Calculations on polar orthorhombic (Pca21) Hf0.5Zr0.5O2 with Sc on 6.25% of the cation sites and F on 3.12% of the anion sites (stress-free, one quasi-random Hf15Zr15Sc2O62F2 cell) with r2SCAN+rVV10 (remark: not checked against measurements) yield a mean optical permittivity of 4.82.
Calculations on tetragonal (P42/nmc) HfO2 with Ti on 6.25% of the cation sites (stress-free, one quasi-random Hf30Ti2O64 cell) with DFT-HSE06 (remark: not checked against measurements; the tetragonal cell is distorted, and is tetragonal only on average; the cell is held, and may deform if free) yield a mean optical permittivity of 4.49.
Calculations on Sc+Ta co-substituted ZrO2 with the tetragonal P42/nmc structure (cation-site fractions: 6.25% Sc, 6.25% Ta) (stress-free, one quasi-random Zr28Sc2Ta2O64 cell) with r2SCAN+rVV10 (remark: not checked against measurements) yield a mean optical permittivity of 5.11.
With DFT-PBEsol, we obtain for polar orthorhombic (Pca21) ZrO2 with Se on 6.25% of the anion sites (stress-free, Zr32O60Se4 cell) (remark: not checked against measurements) a mean optical permittivity of 6.21.
With DFT-HSE06, we obtain for (La, P) co-doped monoclinic Hf0.5Zr0.5O2 (P21/c) with 6.25% La and 6.25% P on the cation sites (stress-free, one quasi-random Hf14Zr14La2P2O64 cell) (remark: not checked against measurements) a mean optical permittivity of 4.21.
Calculations on ZrO2:Y,Ge (P21/c monoclinic), Y on 6.25% and Ge on 3.12% of cation sites, compensating vacancies on 1.56% of O sites (stress-free, one quasi-random Zr29Y2GeO63 cell) with r2SCAN+rVV10 (remark: not checked against measurements) yield a mean optical permittivity of 4.76.
Calculations on tetragonal HfO2 in P42/nmc with Gd at 6.25% and Ce at 3.12% of the cation sites and O vacancies at 1.56% of the O sites for charge neutrality (stress-free, one quasi-random Hf29Gd2CeO63 cell) with DFT-r2SCAN (remark: not checked against measurements; the tetragonal cell is distorted, and is tetragonal only on average; the cell is held, and may deform if free) yield a mean optical permittivity of 4.74.
Calculations on lanthanum- and aluminum-doped Pca2_1 HfO2 with the two dopants on 3.12% and 3.12% of the cation sites respectively and 1.56% of the O sites vacant for charge compensation (stress-free, one quasi-random Hf30LaAlO63 cell) with r2SCAN+rVV10 (remark: not checked against measurements) yield a mean optical permittivity of 4.70.